S2 Se2 Sn1 Zr1 (#156)
functional: PBE+D3(BJ)
volume: 22.9 Å³ per atom

Co2 Fe1 Ni1 (#123), +1% (100) biaxial strain, out-of-plane dimension fixed
functional: EAM (force field)
energy relative to the unstrained cell: 2.303 meV/atom
mean in-plane stress, positive in tension: 3.203 GPa